{"compound": "NH2/H-terminated Si(100)-(2×1) (one of each per dimer, all NH2 on the same side of the dimer row)", "system": "band of the symmetric N-H stretch of NH2 bonded to Si (4 modes per cell) at the reacting site before the step N-H* + HfCl4 → N-HfCl3* + HCl, computational cell 1.2 nm² in area", "method": "rev-vdW-DF2", "remark": "not checked against measurements", "infrared intensity (per cell, field normal to the surface) [km/mol]": 12}